Simulation summary

## tetragonal Co8Ru4W2MoNb in I4mm, at 7.5 GPa
v2-sregTM results
calculated band gap: 0.00 eV

## rhombohedral Sn2NiCu5 in R3m
DFT-HSE06 results
calculated band gap: 0.00 eV

## Sn2PtTe6 in P-3m1
vdW-DF-C09 results
calculated band gap: 0.00 eV

## triclinic C5H4As2O3Se2 in P-1, at 2 GPa
DD-RSH-CAM results
calculated band gap: 3.02 eV

## triclinic Pb5CdS2Se4 in P1, on the lattice of CdHg5S2Se4
revM11 results
calculated band gap: 4.57 eV

## orthorhombic ordered In0.75Al0.25As in Cmmm
DFT-HSE06 results
calculated band gap: 0.00 eV

## rhombohedral ordered Mg0.5Zn0.5Sc2Ag in R-3m
DFT-HSE06 results
calculated band gap: 0.00 eV

## rhombohedral Rh3Hf2Y2 in R-3m
DFT-HSE06 results
calculated band gap: 0.00 eV